Computed values

When BaLaZn2Sn2 in P-3m1 is calculated with PBEsol, the D(E) averaged from about 0.2 eV below to about 0.2 eV above E_F is 0.509 states/eV per atom, the Voigt–Reuss–Hill shear modulus is 32.41 GPa, the modulus of elasticity (Hill average) is 80.21 GPa, the elastic modulus C11 is 112.4 GPa, the elastic modulus C12 is 24.37 GPa and the elastic modulus C13 is 34.42 GPa.